| formula | space group | case | method | remark | result |
|---|---|---|---|---|---|
| wurtzite-derived Mg<sub>2</sub>SbN<sub>3</sub> | No. 36 | vanadium substitutional on Mg | r2SCAN with HSE06 band edges | further charges may be stable | number of unpaired spins in charge state +3 0.00; number of unpaired spins in charge state +2 1; number of unpaired spins in charge state +1 2 |
| YOF | P21/c | Y vacancy | r2SCAN with HSE06 band edges | - | number of unpaired spins in charge state -2 1; number of unpaired spins in charge state -3 0.00 |